{"compound": "bare Ru(0001)", "system": "C atom (bonded to 3 H and Si; C-Si 1.89 Å) of intact adsorbed SiHMe3, coverage 0.99 per nm²", "method": "r2SCAN+rVV10", "remark": "at best metastable, as a reacted form is lower", "min. C-H bond distance [Å]": 1.09, "d_max(C–H) [Å]": 1.13, "z coordinate relative to the highest non-hydrogen atom of the slab without adsorbate [Å]": 2.8}
{"compound": "α-cristobalite SiO2(101) with 4.9 Q³ silanols/nm²", "system": "C atom (in C4H15HfN2O3Si; bonded to 3 H and N; C-N 1.45 Å) of the adsorbed product of the step Hf-O-H* + SiH(NMe2)3 → Hf-O-SiH(NMe2)2* + HNMe2 (earlier: HfCl4 binds at O-H and loses Cl as HCl, then H2O replaces the grafted group's Cl with OH, releasing HCl (three times)), adsorbed at a surface density of 0.61 × 10¹⁴ per cm²", "method": "r2SCAN+rVV10", "remark": "the product may have lower forms", "min. C-H bond distance [Å]": 1.09, "d_max(C–H) [Å]": 1.10, "z coordinate relative to the highest non-hydrogen atom of the slab without adsorbate [Å]": 1.2}
{"compound": "clean Mo(110) surface", "system": "C atom (in C2H5; bonded to 2 H and C, and to 3 Mo of the surface) of the adsorbed product of the step ZnEt2 → ZnEt* + Et*, adsorbed at a surface density of 0.89 × 10¹⁴ per cm²", "method": "r2SCAN+rVV10", "remark": "the product may have lower forms", "min. C-H bond distance [Å]": 1.12, "d_max(C–H) [Å]": 1.13, "d(C–C) [Å]": 1.52, "minimum C–Mo bond distance to the substrate [Å]": 2.26, "longest adsorbate–surface C–Mo bond [Å]": 2.47, "z coordinate relative to the highest non-hydrogen atom of the slab without adsorbate [Å]": 1.8}